r²SCAN run on antiperovskite Yb3PbO finished: sunlight absorbed by an opaque piece = 56 %, daylight through a 10 nm film = 35 %, mean interband ε2 from 800 to 2500 nm = 18
r²SCAN run on orthorhombic BaCaSn3 (space group Cmce) finished: sunlight absorbed by an opaque piece = 49 %, daylight through a 10 nm film = 20 %, width of hyperbolic range = 0.00 eV, mean interband ε2 from 800 to 2500 nm = 18
r²SCAN run on orthorhombic ZrPTe (space group Immm) finished: sunlight absorbed by an opaque piece = 58 %, daylight through a 10 nm film = 36 %, width of hyperbolic range = 0.00 eV, mean interband ε2 from 800 to 2500 nm = 15
r²SCAN+rVV10 run on rhombohedral Sb4S3 (space group R-3m) finished: sunlight absorbed by an opaque piece = 51 %, daylight through a 10 nm film = 15 %, width of hyperbolic range = 0.00 eV, mean interband ε2 from 800 to 2500 nm = 10
r²SCAN run on Sr3AlSi3 (space group C2/m) finished: sunlight absorbed by an opaque piece = 56 %, daylight through a 10 nm film = 29 %, width of hyperbolic range = 0.00 eV, mean interband ε2 from 800 to 2500 nm = 16
r²SCAN run on monoclinic Ag5AuSe4 (space group C2/m) finished: sunlight absorbed by an opaque piece = 57 %, daylight through a 10 nm film = 47 %, width of hyperbolic range = 0.00 eV, mean interband ε2 from 800 to 2500 nm = 21
r²SCAN run on orthorhombic Sr3Zn2Ge3 (space group Cmcm) finished: sunlight absorbed by an opaque piece = 50 %, daylight through a 10 nm film = 19 %, width of hyperbolic range = 0.00 eV, mean interband ε2 from 800 to 2500 nm = 12
r²SCAN run on tetragonal RuTaO4 (space group I41md) finished: sunlight absorbed by an opaque piece = 74 %, daylight through a 10 nm film = 67 %, width of hyperbolic range = 0.00 eV, mean interband ε2 from 800 to 2500 nm = 6.9